First-principles data

| compound | space group | system | theory | energy quantum of the softest of the three localised carbon vibrations with the host held fixed [meV] | intermediate ħω of the three localized C modes in a rigid host lattice [meV] | vibrational quantum hν of C in a rigid host (stiffest of three modes) [meV] |
|---|---|---|---|---|---|---|
| Ta | P42/mnm | interstitial C, most stable site, C next to 7 Ta | r2SCAN | 45 | 53 | 104 |